Computed values

| crystal | symmetry | theory | remark | K/G | speed of longitudinal sound waves [km/s] | transverse wave speed c_T [km/s] | average acoustic velocity [km/s] | Debye temperature T_D [K] | glass limit of κ_lat [W/m-K] |
|---|---|---|---|---|---|---|---|---|---|
| Ir4TiZn3 | I4/mmm, no. 139 | r2SCAN | metallic, and in good metals electrons carry most of the heat | 2.25 | 5.01 | 2.65 | 2.96 | 367 | 1.0 |
| PRh6Sc2 | Fm-3m, no. 225 | r2SCAN | metallic, and in good metals electrons carry most of the heat | 3.13 | 5.67 | 2.68 | 3.02 | 363 | 1.0 |